First-principles data

Nb4InC2P (P-6m2)
functional: HSE06
density of electronic states g(E) within roughly 0.4 eV on either side of the Fermi level: 0.333 states/eV per atom

Sc3CoZn2 (P4/mmm)
functional: r2SCAN
unit-cell edge length a: 3.244 angstrom
cell length c: 10.01 angstrom

Co3Si (P63/mmc)
functional: TM
density of electronic states g(E) within roughly 0.4 eV on either side of the Fermi level: 1.146 states/eV per atom

BaAg2SnSe3Te (P1), substitutional In on the Sn site (In_Sn), 1-in-4 replacement
functional: PBEsol
remark: doubtful
ΔE_sub: -0.2 eV

Sr2Au2PAs (P-6m2)
functional: sX-LDA
theoretical VBM–CBM gap: 0.0 eV

SrMgRh4 (F-43m), neutral O interstitial, 24-atom cell
functional: BLYP
density of electronic states g(E) within roughly 0.4 eV on either side of the Fermi level: 1.038 states/eV per atom

CaTl3 (Pm-3m)
functional: mBEEF
density of electronic states g(E) within roughly 0.2 eV on either side of the Fermi level: 0.518 states/eV per atom
average Fermi velocity: 9.306 10⁵ m/s

CaMgGa2Al, (100)-cut slab, around 11 angstroms thick, outermost aluminum swapped out for germanium
functional: LDA
vacuum work function: 3.9 eV

MgIn8 (I4/mmm), Sn substituting for Mg, 1 in 4
functional: HSE06
remark: doubtful: it includes the strain energy of another functional's geometry
ΔE_sub: 0.2 eV

VPtS4 (C2/m), ultrathin sheet, 1 monolayer
functional: r2SCAN+D3(BJ)
formation enthalpy: -0.7 eV/atom

URhAl (P-62m), substitutional Ag on the Rh site (Ag_Rh) (next to 6 Al and 3 U), 1-in-9 replacement
functional: r2SCAN
remark: doubtful
ΔE_sub: 2.0 eV

CoMoP2 (P63/mmc), (11-20) surface, 8.2 Å film
functional: HSE12
density of electronic states g(E) within roughly 0.2 eV on either side of the Fermi level: 0.327 states/eV per atom

Cd7ZnSe5Te3 (P3m1), neutral Te-on-Cd antisite (Te_Cd) (site 7 of 7), relative to the pure elements, supercell of 48 atoms
functional: vdW-DF
remark: doubtful: it includes the strain energy of another functional's geometry
formation enthalpy: 2.9 eV

ScPd5Si (P4/mmm)
functional: r2SCAN+SOC
density of electronic states g(E) within roughly 0.4 eV on either side of the Fermi level: 0.194 states/eV per atom

Ba7Bi3O2 (I4/mmm), neutral Ba vacancy defect (v_Ba) (site 2 of 3), cell size N_atoms = 24
functional: r2SCAN+SOC
density of electronic states g(E) within roughly 0.4 eV on either side of the Fermi level: 0.046 states/eV per atom

BiSbSe3 (Pmn2_1), ultrathin sheet, N = 3 layers
functional: r2SCAN+D3(BJ)
direction-averaged hole mass mh (harmonic mean): 0.669 m_0

Mg3Pt4Zn (C2/m), substitutional Ca on the Mg site (Ca_Mg) (next to 8 Pt and 4 Zn), 1-in-12 replacement
functional: LDA
density of electronic states g(E) within roughly 0.4 eV on either side of the Fermi level: 0.244 states/eV per atom

ScNbCo2(110) surface (P4/mmm), t_film = 8.6 Å
functional: PBEsol
surface energy σ: 1.7 J/m²

Fe3Ni7 (C2/m), (110) surface, 13.4 Å film
functional: LDA
remark: doubtful: it includes the strain energy of another functional's geometry
surface energy σ: 3.3 J/m²

AgGeSeS2 (C2/m)
functional: r2SCAN+D3(BJ)
volume per atom: 23 A^3/atom

kotulskite (palladium monotelluride), (10-10) face, t_film = 10.8 Å
functional: PET-OMat-S (machine-learned potential)
surface energy σ: 0.4 J/m²

Ga4Al2P3Sb3 (P3m1), neutral Ga vacancy defect (v_Ga) (site 2 of 4), relative to the pure elements, supercell of 36 atoms
functional: r2SCAN
formation enthalpy: 1.9 eV

SbSeCl, substitutional N on the Se site (N_Se) in a sheet, 1-in-10 replacement
functional: PBEsol
remark: doubtful
net spin magnetic moment per cell: 0.379 μB
largest local spin magnetic moment μ_spin: 0.031 μB

Pd7AlGe2 (I4/mmm), (100) surface, 4.0 Å film
functional: HSE06
vacuum work function: 4.6 eV